First-principles data

In2Al3GaSb2As4 (space group No. 5) by PET-OMAD-S+D3(BJ) (machine-learned potential) -> G_VRH 25.96 GPa, polycrystalline Young's modulus (Hill) 68.14 GPa, maximum zone-centre vibrational frequency of the computational cell 350.7 cm^-1, excess enthalpy over a mechanical mixture of Imm2 InAl2SbAs2 and Imm2 InGa2SbAs2 6.934 meV per atom, Poisson's ratio from the Hill-averaged bulk and shear moduli 0.312, empirical-model Hv 3.920 GPa
SnSSe (space group No. 6), sheet, 2-layer by HSE06@PBE (remark: doubtful) -> E_vac − E_VBM 6.37 eV